Calculated properties

Task: estimate the r2SCAN result for orthorhombic V2RuSi (Ama2, no. 40).
Answer: bulk modulus B 246 GPa

Task: estimate the r2SCAN+rVV10 result for the cubic In3Br4 (310) surface (Pm-3m, no. 221).
Answer: vacuum work function 5.09 eV